Calculated properties

Task: estimate the HSE12s result for the (10-10) facet of Hf$_3$Ti$_2$In$_3$ (#193) (14.2 Å thick film) (remark: doubtful: it includes the strain energy of another functional's geometry).
Answer: surface energy 1.73 J/m2

Task: estimate the HSE06 result for neutral $\mathrm{Mn_{i}}$ in Mn$_4$FeGe$_3$ (#162) (32-atom cell, chemical potentials of the pure elements) (remark: doubtful: it includes the strain energy of another functional's geometry).
Answer: defect formation energy 3.63 eV

Q: What does LDA give for the (11-20) facet of Y$_2$PTe (#166) (4.1 Å thick film)?
A: The work function is 3.37 eV.

Q: What does LDA give for the (010) facet of CaZr$_5$N$_6$ (#12) (9.7 Å thick film)?
A: The computed band gap is 0.00 eV.